r²SCAN gives orthorhombic O15 Pb5 Ti4 Zr1 (Cmm2, orthorhombic) a volume of 13.4 Å³ per atom.